harmonic transition-state theory on rev-vdW-DF2 run on surface step Ir(CH3C(O)CC(CH3)O)(C2H4)2* → Ir(C2H4)2* + CH3C(O)CC(CH3)O* on the Ir(111) surface (remark: this method missed its lab check on barriers; no saddle, as the path falls straight to the products) finished: 200 °C forward rate constant, log10(k/s⁻¹) = 12.6, 300 °C forward rate constant, log10(k/s⁻¹) = 12.5, 400 °C forward rate constant, log10(k/s⁻¹) = 12.5, log10(k_rev/s⁻¹) at 300 °C, per site at unit coverages = 7.0
harmonic transition-state theory on optB88-vdW//rev-vdW-DF2 run on CH3C(C)CH* → CH3CC* + CH* on Al-terminated RuAl(100) (remark: the same calculation in rev-vdW-DF2 missed its lab check on barriers) finished: 200 °C forward rate constant, log10(k/s⁻¹) = -5.0, 300 °C forward rate constant, log10(k/s⁻¹) = -1.7, 400 °C forward rate constant, log10(k/s⁻¹) = 0.6, log10(k_rev/s⁻¹) at 300 °C, per site at unit coverages = 5.6
harmonic transition-state theory on optB88-vdW//rev-vdW-DF2 run on decomposition of adsorbed SiBr2 to adsorbed SiBr and adsorbed Br on the silicon-terminated (10-11) face of hexagonal MoSi2 (remark: the same calculation in rev-vdW-DF2 missed its lab check on barriers) finished: 200 °C forward rate constant, log10(k/s⁻¹) = 9.6, 300 °C forward rate constant, log10(k/s⁻¹) = 10.1, 400 °C forward rate constant, log10(k/s⁻¹) = 10.4, log10 of the reaction probability per gas-surface collision at 300 °C = 0.0
harmonic transition-state theory on r2SCAN+rVV10//rev-vdW-DF2 run on reaction Rh(acac)(CO)* → Rh(acac)* + CO* on Al/Rh-terminated RhAl(110), acac: acetylacetonate (remark: the same calculation in rev-vdW-DF2 missed its lab check on barriers; an earlier saddle may be higher) finished: 200 °C forward rate constant, log10(k/s⁻¹) = 8.0, 300 °C forward rate constant, log10(k/s⁻¹) = 8.7, 400 °C forward rate constant, log10(k/s⁻¹) = 9.3, log10(k_rev/s⁻¹) at 300 °C, per site at unit coverages = 10.4
harmonic transition-state theory on rev-vdW-DF2 run on breakdown of CCHCHCHCHC already adsorbed on molybdenum (110) into CHCHCHC* and CHC* (remark: this method missed its lab check on barriers) finished: 200 °C forward rate constant, log10(k/s⁻¹) = 8.2, 300 °C forward rate constant, log10(k/s⁻¹) = 9.1, 400 °C forward rate constant, log10(k/s⁻¹) = 9.7, log10(k_rev/s⁻¹) at 300 °C, per site at unit coverages = 0.4
harmonic transition-state theory on r2SCAN+rVV10//rev-vdW-DF2 run on breakdown of CHCHCCHCHC already adsorbed on cobalt (0001) into CHCCHCHC* and CH* (remark: the same calculation in rev-vdW-DF2 missed its lab check on barriers; its magnetic state may differ from rev-vdW-DF2's) finished: 200 °C forward rate constant, log10(k/s⁻¹) = 2.1, 300 °C forward rate constant, log10(k/s⁻¹) = 4.0, 400 °C forward rate constant, log10(k/s⁻¹) = 5.4, log10(k_rev/s⁻¹) at 300 °C, per site at unit coverages = 3.6
harmonic transition-state theory on RPBE//rev-vdW-DF2 run on the reaction Al(CH3)3* → Al(CH3)2* + CH3* on Al/Ni-terminated NiAl(110) precovered with 4.3 CO per nm², 0.94 nm² cell (remark: may be too fast, as any rise to the separated fragments isn't counted; the reactant is unbound in this method, so this means little) finished: 200 °C forward rate constant, log10(k/s⁻¹) = 10.9, 300 °C forward rate constant, log10(k/s⁻¹) = 11.2, 400 °C forward rate constant, log10(k/s⁻¹) = 11.5
harmonic transition-state theory on optB88-vdW//rev-vdW-DF2 run on surface reaction Ti(N(CH3)2)2Cl2(ads) + Al(CH3)3(ads) → Ti(N(CH3)2)2Cl(ads) + Al(CH3)3Cl(ads) on aluminum-terminated Al3Ti(110) (remark: the same calculation in rev-vdW-DF2 missed its lab check on barriers; only an estimate, as no saddle converged) finished: common logarithm of the rate constant of the forward reaction in s⁻¹ per site, at 200 °C and unit coverages = 9.4, common logarithm of the rate constant of the forward reaction in s⁻¹ per site, at 300 °C and unit coverages = 10.6, common logarithm of the rate constant of the forward reaction in s⁻¹ per site, at 400 °C and unit coverages = 11.5, log10(k_rev/s⁻¹) at 300 °C, per site at unit coverages = 10.5
harmonic transition-state theory on optB88-vdW//rev-vdW-DF2 run on the reaction H2* + F* → HF* + H* on Si/Ti-terminated Ti5Si3(0001) (remark: the same calculation in rev-vdW-DF2 missed its lab check on barriers; the program warned about an electronic state; a much lower path may exist) finished: common logarithm of the rate constant of the forward reaction in s⁻¹ per site, at 200 °C and unit coverages = -17.2, common logarithm of the rate constant of the forward reaction in s⁻¹ per site, at 300 °C and unit coverages = -12.1, common logarithm of the rate constant of the forward reaction in s⁻¹ per site, at 400 °C and unit coverages = -8.4, log10(k_rev/s⁻¹) at 300 °C, per site at unit coverages = -1.8
harmonic transition-state theory on optB88-vdW//rev-vdW-DF2 run on the reaction CHNC(CH3)NC* → CNC(CH3)NC* + H* on Rh(111) (remark: the same calculation in rev-vdW-DF2 missed its lab check on barriers; no saddle, as the path falls straight to the products) finished: 200 °C forward rate constant, log10(k/s⁻¹) = 5.8, 300 °C forward rate constant, log10(k/s⁻¹) = 7.2, 400 °C forward rate constant, log10(k/s⁻¹) = 8.1, log10(k_rev/s⁻¹) at 300 °C, per site at unit coverages = 3.0
harmonic transition-state theory on optB88-vdW//rev-vdW-DF2 run on CH3CH2CH3* → CH3CH2CH2* + H* on Al/Ir-terminated IrAl(110) (remark: the same calculation in rev-vdW-DF2 missed its lab check on barriers) finished: 200 °C forward rate constant, log10(k/s⁻¹) = 4.5, 300 °C forward rate constant, log10(k/s⁻¹) = 5.9, 400 °C forward rate constant, log10(k/s⁻¹) = 6.8, log10(k_rev/s⁻¹) at 300 °C, per site at unit coverages = 6.0, log10 of the reaction probability per gas-surface collision at 300 °C = -6.0
harmonic transition-state theory on r2SCAN+rVV10//rev-vdW-DF2 run on step from NH3* + Cl* to NH2* + HCl* on the C49-TiSi2(021) slab terminated by silicon (axes chosen so that b > c > a) (remark: the same calculation in rev-vdW-DF2 missed its lab check on barriers) finished: common logarithm of the rate constant of the forward reaction in s⁻¹ per site, at 200 °C and unit coverages = 2.9, common logarithm of the rate constant of the forward reaction in s⁻¹ per site, at 300 °C and unit coverages = 4.7, common logarithm of the rate constant of the forward reaction in s⁻¹ per site, at 400 °C and unit coverages = 6.0, log10(k_rev/s⁻¹) at 300 °C, per site at unit coverages = 8.2
harmonic transition-state theory on optB88-vdW//rev-vdW-DF2 run on ε-TaN(10-11) surface reaction Ta(NH)Cl2(ad) + H(ad) → Ta(NH)Cl(ad) + HCl(ad) (N termination) (remark: the same calculation in rev-vdW-DF2 missed its lab check on barriers; a lower path, on which other bonds change too, may exist; the barrier may be far too high, as the path may not begin at the reactant's lowest pose; the saddle is mainly another motion than the bond's breaking; a reactant or product has no intact minimum) finished: common logarithm of the rate constant of the forward reaction in s⁻¹ per site, at 200 °C and unit coverages = -25.0, common logarithm of the rate constant of the forward reaction in s⁻¹ per site, at 300 °C and unit coverages = -18.1, common logarithm of the rate constant of the forward reaction in s⁻¹ per site, at 400 °C and unit coverages = -13.2
harmonic transition-state theory on optB88-vdW//rev-vdW-DF2 run on scission of surface-bound CH3N(C)CHCH2N(CH2)CH2 into surface-bound CH3N(C)CHCH2 and CH2NCH2 on the Al/Co termination of CoAl(110) (remark: the same calculation in rev-vdW-DF2 missed its lab check on barriers) finished: 200 °C forward rate constant, log10(k/s⁻¹) = 5.0, 300 °C forward rate constant, log10(k/s⁻¹) = 6.5, 400 °C forward rate constant, log10(k/s⁻¹) = 7.6, log10(k_rev/s⁻¹) at 300 °C, per site at unit coverages = -1.0
harmonic transition-state theory on r2SCAN+rVV10//rev-vdW-DF2 run on elementary step cyclo[C(CHCH3)CCHCHCH]* → cyclo[C(CHCH2)CCHCHCH]* + H* on the Ru(10-15) surface (remark: the same calculation in rev-vdW-DF2 missed its lab check on barriers) finished: 200 °C forward rate constant, log10(k/s⁻¹) = 9.5, 300 °C forward rate constant, log10(k/s⁻¹) = 10.1, 400 °C forward rate constant, log10(k/s⁻¹) = 10.4, log10(k_rev/s⁻¹) at 300 °C, per site at unit coverages = 2.8
harmonic transition-state theory on rev-vdW-DF2 run on reaction SiCl* + H* → HCl* + Si* on Si-terminated Mo5Si3(110) (remark: this method missed its lab check on barriers) finished: common logarithm of the rate constant of the forward reaction in s⁻¹ per site, at 200 °C and unit coverages = -7.0, common logarithm of the rate constant of the forward reaction in s⁻¹ per site, at 300 °C and unit coverages = -3.4, common logarithm of the rate constant of the forward reaction in s⁻¹ per site, at 400 °C and unit coverages = -0.8, log10(k_rev/s⁻¹) at 300 °C, per site at unit coverages = 10.6
harmonic transition-state theory on RPBE//rev-vdW-DF2 run on the reaction Si2* → 2 Si* on Al/Sc-terminated Al3Sc(111) (remark: the saddle has no imaginary mode on a rigid slab; the barrier may be too low, as DFT didn't follow the whole path) finished: 200 °C forward rate constant, log10(k/s⁻¹) = 12.3, 300 °C forward rate constant, log10(k/s⁻¹) = 12.4, 400 °C forward rate constant, log10(k/s⁻¹) = 12.5, log10(k_rev/s⁻¹) at 300 °C, per site at unit coverages = 6.6
harmonic transition-state theory on r2SCAN+rVV10//rev-vdW-DF2 run on CH2N* → CH2* + N* on Ni/Si-terminated NiSi(111) (remark: the same calculation in rev-vdW-DF2 missed its lab check on barriers) finished: 200 °C forward rate constant, log10(k/s⁻¹) = -2.9, 300 °C forward rate constant, log10(k/s⁻¹) = 0.0, 400 °C forward rate constant, log10(k/s⁻¹) = 2.1, log10(k_rev/s⁻¹) at 300 °C, per site at unit coverages = -2.1
harmonic transition-state theory on r2SCAN+rVV10//rev-vdW-DF2 run on the reaction BBB* → B2* + B* on Si-terminated CoSi2(111) (remark: the same calculation in rev-vdW-DF2 missed its lab check on barriers; a pose that displaces a surface atom is lower; the saddle has no imaginary mode on a rigid slab; the surface itself rearranges; a lower path, on which other bonds change too, may exist) finished: 200 °C forward rate constant, log10(k/s⁻¹) = 4.3, 300 °C forward rate constant, log10(k/s⁻¹) = 5.8, 400 °C forward rate constant, log10(k/s⁻¹) = 6.7
harmonic transition-state theory on optB88-vdW//rev-vdW-DF2 run on W(C2H4)Br(a) → W(C2H4)(a) + Br(a) on the W(110) facet (remark: the same calculation in rev-vdW-DF2 missed its lab check on barriers) finished: 200 °C forward rate constant, log10(k/s⁻¹) = 7.1, 300 °C forward rate constant, log10(k/s⁻¹) = 8.1, 400 °C forward rate constant, log10(k/s⁻¹) = 8.7, log10(k_rev/s⁻¹) at 300 °C, per site at unit coverages = 11.4
harmonic transition-state theory on r2SCAN+rVV10//rev-vdW-DF2 run on surface step PF3(ads) → PF2(ads) + F(ads) on CsCl-structured RuSi(110) with mixed Ru/Si termination (remark: the same calculation in rev-vdW-DF2 missed its lab check on barriers) finished: 200 °C forward rate constant, log10(k/s⁻¹) = -1.5, 300 °C forward rate constant, log10(k/s⁻¹) = 1.0, 400 °C forward rate constant, log10(k/s⁻¹) = 2.7, log10(k_rev/s⁻¹) at 300 °C, per site at unit coverages = 2.2, log10 of the reaction probability per gas-surface collision at 300 °C = -0.2
harmonic transition-state theory on optB88-vdW//rev-vdW-DF2 run on Ta(CH3)Cl2* → TaCl2* + CH3* on Si-terminated TaSi2(10-12) (remark: the same calculation in rev-vdW-DF2 missed its lab check on barriers; the surface itself rearranges) finished: 200 °C forward rate constant, log10(k/s⁻¹) = 6.6, 300 °C forward rate constant, log10(k/s⁻¹) = 7.8, 400 °C forward rate constant, log10(k/s⁻¹) = 8.6
harmonic transition-state theory on RPBE//rev-vdW-DF2 run on breakdown of CH3CH(CH3)NC(CH3)NC(CH3)2O already adsorbed on copper (111) into CH3CH(CH3)NC(CH3)N* and CH3C(CH3)O* finished: 200 °C forward rate constant, log10(k/s⁻¹) = 5.1, 300 °C forward rate constant, log10(k/s⁻¹) = 6.6, 400 °C forward rate constant, log10(k/s⁻¹) = 7.6, log10(k_rev/s⁻¹) at 300 °C, per site at unit coverages = -0.2
harmonic transition-state theory on rev-vdW-DF2 run on step Si3H8* + Br* → SiH3SiH2SiH2* + HBr* on NbSi2(10-12) with Si termination (remark: this method missed its lab check on barriers; only an estimate, as no saddle converged) finished: common logarithm of the rate constant of the forward reaction in s⁻¹ per site, at 200 °C and unit coverages = -1.6, common logarithm of the rate constant of the forward reaction in s⁻¹ per site, at 300 °C and unit coverages = 1.1, common logarithm of the rate constant of the forward reaction in s⁻¹ per site, at 400 °C and unit coverages = 3.1, log10(k_rev/s⁻¹) at 300 °C, per site at unit coverages = 8.9